First-principles data

compound & symmetry & system & expt. & method & remark & result \\
\hline
InAl3As4 & P-43m & under an applied pressure of 3 GPa & - & LDA & - & calculated lowest direct band-gap energy E_dir 1.544 eV \\
γ-indium(II) selenide & - & under +2.25% shear between [1-100] and [11-20] & unstrained InSe (rhombohedral, R3m): smallest direct gap 1.35 eV & HSE06+D3 & - & calculated lowest direct band-gap energy E_dir 1.214 eV; strain energy Es 1.168 meV per atom; τ 0.555 GPa \\
MgCaTe2 & P4/mmm & - & - & PBEsol & doubtful: the gap is so narrow that the bands may be crossed or inverted & calculated lowest direct band-gap energy E_dir 0.734 eV \\
Cu2YLaS4 & P-3m1 & +0.75% equibiaxial strain in (11-20) & - & M11 & - & calculated lowest direct band-gap energy E_dir 8.211 eV \\
BiTlF6 & R-3 & +2.4% biaxial strain in the (10-10) plane, other dimensions held & - & LDA & - & calculated lowest direct band-gap energy E_dir 2.789 eV \\
Pb3GeS3Se & R3m & - & - & HSE06 & - & calculated lowest direct band-gap energy E_dir 0.782 eV \\
Cd3Mg2Se3Te2 & R3m & - & - & HSE06 & - & calculated lowest direct band-gap energy E_dir 1.244 eV \\
Li2CsSb & R-3m & - & - & HSE06 & - & calculated lowest direct band-gap energy E_dir 1.223 eV \\
ZrAl2O5 & Cmcm & -1% equibiaxial strain in (001) & - & GW (G0W0 from r2SCAN) & - & calculated lowest direct band-gap energy E_dir 7.410 eV \\
B2NAs & P-4m2 & under an applied pressure of 2.5 GPa & - & QSGW & - & calculated lowest direct band-gap energy E_dir 1.004 eV \\
Ba2MgS2I2 & I4/mmm & - & - & TPSSh & - & calculated lowest direct band-gap energy E_dir 3.432 eV \\
AgLaO2 & P63/mmc & - & - & WC & - & calculated lowest direct band-gap energy E_dir 1.736 eV \\